| formula | case | method | E_sol(Sc_Ta) [eV] | E_sol(Sc_Ta) at the solubility limit [eV] | Sc_Ta defect relaxation volume ΔV_rel [Å³] |
|---|---|---|---|---|---|
| alpha-Ta | dilute Sc dopant | r2SCAN | 0.93 | 0.93 | 3.7 |